PtTa₇ (space group I4/mmm), -1% [100] uniaxial strain by LDA (VWN) => density of states within about 0.2 eV of the Fermi energy 0.700 states/eV per atom
Al₂MoTi₃ (space group P4/mmm) by GGA-PBEsol => density of states within about 0.2 eV of the Fermi energy 0.639 states/eV per atom, Voigt–Reuss–Hill shear modulus 55.14 GPa, isotropic Young's modulus in the Voigt–Reuss–Hill (VRH) scheme 145.5 GPa, elastic stiffness coefficient c11 198.8 GPa, elastic stiffness coefficient c12 120.3 GPa, elastic stiffness coefficient c13 99.68 GPa